Simulation summary

Formula & System & Method & Remark & Mean reaction energy, ΔE$_{rxn}$, per molecule [eV] & re-adsorption reaction energy of the least strongly bound molecule [eV] \\
\hline
bare Mo(110) surface & full inhibitor layer of phenol (bound by phenol → C6H5O* + ½ H2), in-plane cell area 1.54 nm², areal density of 2.6 molecules/nm² & optB88-vdW//r²SCAN+rVV10 & r2SCAN+rVV10 missed its lab check on layers' densities and losses & -2.97 & -2.60 \\
amorphous HfO$_2$ with 6.7 OH/nm² & full inhibitor layer of butyltrihydroxysilane (bound by Si(nBu)(OH)3 + OH* → SiC4H11O3* + H2O), in-plane cell area 1.19 nm², areal density of 4.2 molecules/nm² & optB88-vdW//r²SCAN+rVV10 & r2SCAN+rVV10 missed its lab check on layers' densities and losses; one patch of a glass that a learned potential made; sensitive to the site; some protons have moved & -1.12 & -0.69 \\
bare Cu(111) surface & full inhibitor layer of acetic acid (bound by AcOH → C2H3O2* + ½ H2), in-plane cell area 1.48 nm², areal density of 6.7 molecules/nm² & RPBE//r²SCAN+rVV10 & r2SCAN+rVV10 missed its lab check on layers' densities and losses & 0.50 & 1.10 \\
amorphous Al2O3 with 7.2 OH per nm² & full inhibitor layer of 1-octanethiol (bound by OctSH + OH* → C8H17S* + H2O), 1.11 nm² cell, 4.5 molecules per nm² & rev-vdW-DF2//r²SCAN+rVV10 & r2SCAN+rVV10 missed its lab check on layers' densities and losses; one patch of a glass that a learned potential made; the full layer is unfavourable at 200 °C and 100 Pa; the slab has a lower form & -0.09 & 0.34 \\
amorphous SiO2 with 4.1 OH per nm² & full inhibitor layer of butylphosphonic acid (bound by BuPO3H2 + OH* → PC4H10O3* + H2O), 1.45 nm² cell, 3.4 molecules per nm² & rev-vdW-DF2//r²SCAN+rVV10 & r2SCAN+rVV10 missed its lab check on layers' densities and losses; one patch of a glass that a learned potential made; the reference surface relaxed to a lower form; the slab has a lower form & -0.66 & -0.59 \\
bare W(110) & full inhibitor layer of acetic acid (bound by AcOH → C2H3O2* + ½ H2), 1.48 nm² cell, 7.4 molecules per nm² & optB88-vdW//r²SCAN+rVV10 & r2SCAN+rVV10 missed its lab check on layers' densities and losses & -2.19 & -0.67 \\
pristine (100) surface of TiN & full inhibitor layer of ethanethiol (bound by EtSH → C2H5S* + ½ H2), in-plane cell area 1.78 nm², areal density of 5.0 molecules/nm² & rev-vdW-DF2//r²SCAN+rVV10 & r2SCAN+rVV10 missed its lab check on layers' densities and losses & -1.16 & -1.04 \\
bare Ru(0001) surface & full inhibitor layer of aniline (bound by aniline → C6H6N* + ½ H2), in-plane cell area 1.57 nm², areal density of 1.9 molecules/nm² & r²SCAN+rVV10 & this method missed its lab check on layers' densities and losses & -2.68 & -2.39 \\
a-Si$_3$N$_4$ with 4.3 NH$_2$/nm² and 4.3 NH/nm² & full inhibitor layer of benzoic acid (bound by PhCOOH + NH2* → C7H5O2* + NH3), in-plane cell area 1.16 nm², areal density of 4.3 molecules/nm² & rev-vdW-DF2//r²SCAN+rVV10 & r2SCAN+rVV10 missed its lab check on layers' densities and losses; one patch of a glass that a learned potential made; the slab has a lower form & -0.71 & -0.51 \\